Mo₂S₇SeW₂, 2D slab, +1% biaxial strain in its plane / GFN1-xTB (tight binding) / direction-averaged hole mass mh (harmonic mean) 1.132 m_0 / strain energy Es 2.264 meV/atom / mean in-plane 2D stress (positive = tensile) 1.161 N/m
monoclinic AlGa₇N₈ (space group Cm), -1.5% uniaxial strain along [010], other dimensions held / DFT-LDA / direction-averaged hole mass mh (harmonic mean) 0.462 m_0
monoclinic Ge₆Si₅Sn (space group Pm), +1.6% uniaxial strain along [100] / DFT-LDA (remark: doubtful: the gap is so narrow that the bands may be inverted) / direction-averaged hole mass mh (harmonic mean) 0.116 m_0
orthorhombic O₆Pb₂SnTi (space group Imm2) / PBEsol+U / direction-averaged hole mass mh (harmonic mean) 0.611 m_0
HfGeO4 (space group P-4m2) / vdW-DF-C09 (remark: doubtful) / direction-averaged hole mass mh (harmonic mean) 1.591 m_0
HfTiS6, sheet, -2% biaxial strain in its plane / GGA-PBE (remark: doubtful: the gap is so narrow that the bands may be inverted) / direction-averaged hole mass mh (harmonic mean) 0.363 m_0
Sn5SSeTe3 (space group I4mm), on the lattice of Pb5SSeTe3 / GGA-PBE (remark: doubtful: the gap is so narrow that the bands may be inverted) / direction-averaged hole mass mh (harmonic mean) 0.116 m_0
HfS₃SeSn, 2D slab, -1.6% uniaxial strain in its plane, at right angles to a shortest lattice vector / GGA-PBE (remark: doubtful: the gap is so narrow that the bands may be inverted) / direction-averaged hole mass mh (harmonic mean) 0.379 m_0
orthorhombic gallium vanadate (space group Cmmm) / LDA (VWN) / direction-averaged hole mass mh (harmonic mean) 1.980 m_0
LuB3O6 (space group C2) / GGA-PBE / direction-averaged hole mass mh (harmonic mean) 2.538 m_0 / G_Hill 21.33 GPa / polycrystalline Young's modulus (Hill) 58.20 GPa
Si2GeO6 (space group C2) / revPBE+D3(BJ) (remark: doubtful) / direction-averaged hole mass mh (harmonic mean) 3.312 m_0
tetragonal Br₄SnSr (space group P4/nmm), at 4 GPa / optB88-vdW / direction-averaged hole mass mh (harmonic mean) 0.879 m_0
monoclinic Mo₄Se₇Te (space group Cm), -1% uniaxial strain along [001] / r2SCAN+D3(BJ) / direction-averaged hole mass mh (harmonic mean) 1.032 m_0 / strain energy Es 1.166 meV/atom / uniaxial tensile stress (negative in compression) -1.690 GPa
CsPbBr2I (space group Amm2), +3% uniaxial strain along [100] / GGA-PBEsol / direction-averaged hole mass mh (harmonic mean) 0.178 m_0 / strain energy Es 3.921 meV/atom / uniaxial tensile stress (negative in compression) 0.971 GPa
tetragonal Si₉Sn (space group I4̄m2) / GGA-PBE (remark: doubtful: the gap is so narrow that the bands may be inverted) / direction-averaged hole mass mh (harmonic mean) 0.210 m_0
tetragonal Mg₂O₃Zn (space group I4/mmm), +0.8% biaxial strain in the (001) plane / optB88-vdW / direction-averaged hole mass mh (harmonic mean) 0.940 m_0 / strain energy Es 1.145 meV/atom / mean in-plane normal stress in the tension-positive convention 2.341 GPa
hexagonal Ba₂H₃NO₆ (space group P6̄2m) / PBE+D3(BJ) (remark: doubtful) / direction-averaged hole mass mh (harmonic mean) 1.455 m_0
monoclinic GeN₂OSi (space group Cm), -1.5% biaxial strain in the (100) plane / r²SCAN / direction-averaged hole mass mh (harmonic mean) 1.844 m_0 / strain energy Es 6.066 meV/atom / mean in-plane normal stress in the tension-positive convention -4.787 GPa
3C-SiC (space group F-43m) / WC / direction-averaged hole mass mh (harmonic mean) 0.482 m_0; vs expt.: hole mass = 0.45 m_e (3C)
Mo4S7Se (space group P3m1), -1% biaxial strain in the (0001) plane / DFT-LDA / direction-averaged hole mass mh (harmonic mean) 0.991 m_0
trigonal AlBP₂ (space group P3m1) / SCAN / direction-averaged hole mass mh (harmonic mean) 0.434 m_0
orthorhombic CaGe₆N₈ (space group Imm2) / r²SCAN / direction-averaged hole mass mh (harmonic mean) 1.513 m_0
ScGa2AlN4 (space group P3m1) / r²SCAN / direction-averaged hole mass mh (harmonic mean) 0.607 m_0
tetragonal Cd₂STe (space group P4̄m2) / PW91 / direction-averaged hole mass mh (harmonic mean) 0.150 m_0